Task: estimate the HSE06 result for a neutral V_W center in tetragonal WRu3Si2 (P4/mmm) (supercell size: 24 atoms).
Answer: D(E) averaged from about 0.4 eV below to about 0.4 eV above EF 0.293 states/eV per atom

Q: What does r2SCAN-L give for a neutral S_i center in trigonal TaSn4S7Se3 (P3m1) (supercell size: 45 atoms)?
A: The D(E) averaged from about 0.4 eV below to about 0.4 eV above EF is 0.170 states/eV per atom.

Task: estimate the HISS result for an Y_Zr center in hexagonal ZrVB4 (P6/mmm) (substitution level 1/4).
Answer: D(E) averaged from about 0.4 eV below to about 0.4 eV above EF 0.201 states/eV per atom

Task: estimate the vdW-DF result for Sr4Pt2Cd6Al5Ga3 (Fmm2).
Answer: D(E) averaged from about 0.4 eV below to about 0.4 eV above EF 0.434 states/eV per atom